compound  symmetry  method  result
La₄SnAs₂Se  P2/m  r2SCAN+rVV10  normalized first moment of the occupied Sn 5p projected density of states about EF -0.92 eV; occupation n_4s per As atom 1.5; normalized first moment of the occupied As 4s projected density of states about EF -10.08 eV; occupation n_4p per As atom 3.8; normalized first moment of the occupied As 4p projected density of states about EF -2.13 eV; occupation n_4p per Se atom 4.6
AgCrTaS₄  Imma  r2SCAN meta-GGA  normalized first moment of the occupied S 3p projected density of states about EF -4.32 eV
LaCuAs2  I4/mmm  r2SCAN meta-GGA  normalized first moment of the occupied As 4s projected density of states about EF -10.70 eV; occupation n_4p per As atom 3.7; normalized first moment of the occupied As 4p projected density of states about EF -2.84 eV
Tm₃PbC  Pm-3m  r2SCAN meta-GGA  normalized first moment of the occupied C 2p projected density of states about EF -2.86 eV
LuTe₃  Cmcm  r2SCAN+rVV10  normalized first moment of the occupied Te 5p projected density of states about EF -2.94 eV
Y4TeSeS2  P2/m  r2SCAN meta-GGA  normalized first moment of the occupied Se 4p projected density of states about EF -4.71 eV; occupation n_3p per S atom 4.6; normalized first moment of the occupied S 3p projected density of states about EF -5.74 eV
Ti4SnSe8  R-3m  r2SCAN meta-GGA  normalized first moment of the occupied Se 4p projected density of states about EF -3.46 eV
YSc₃Te₂  C2/m  r2SCAN+rVV10  normalized first moment of the occupied Te 5p projected density of states about EF -4.19 eV
Y₆ZnSe₃S₂  C2/m  r2SCAN meta-GGA  normalized first moment of the occupied S 3p projected density of states about EF -5.30 eV
Rb₂Mn₂US₆  C2/m  r2SCAN+rVV10  normalized first moment of the occupied U 5f projected density of states about EF -1.33 eV; occupation n_3p per S atom 4.8; normalized first moment of the occupied S 3p projected density of states about EF -2.91 eV
Y₆Ge₂BiSe₃  C2/m  r2SCAN+rVV10  normalized first moment of the occupied Bi 6s projected density of states about EF -11.33 eV; occupation n_6p per Bi atom 3.8; normalized first moment of the occupied Bi 6p projected density of states about EF -2.63 eV; occupation n_4p per Se atom 4.7; normalized first moment of the occupied Se 4p projected density of states about EF -4.56 eV
Bi8Te9  R-3m  r2SCAN+rVV10  normalized first moment of the occupied Te 5p projected density of states about EF -2.94 eV
Y2ZrTe4  C2/m  r2SCAN+rVV10  normalized first moment of the occupied Te 5p projected density of states about EF -3.50 eV
TiSnS2  P63/mmc  r2SCAN meta-GGA  normalized first moment of the occupied S 3p projected density of states about EF -3.65 eV
Y₆PTe₅  C2/m  r2SCAN+rVV10  normalized first moment of the occupied Te 5p projected density of states about EF -4.24 eV
InTe₅  Cm  r2SCAN+rVV10  normalized first moment of the occupied Te 5p projected density of states about EF -2.92 eV